First-principles data

Crystal & Space group & Functional & Result \\
\hline
ordered Mg0.5Hg0.5S0.25Se0.75 & P3m1, No. 156 & MVS & hole effective mass (harmonic mean over directions) 0.460 m_0 \\
V2MoTiN4 & P-6m2, No. 187 & r²SCAN & theoretical density 6.772 g/cm^3; mean nearest-neighbor separation 2.090 Å; length of lattice vector a 2.821 Å; lattice constant c 10.74 Å; mean bond length between the Ti site and its 6 nearest neighbours 2.140 Å \\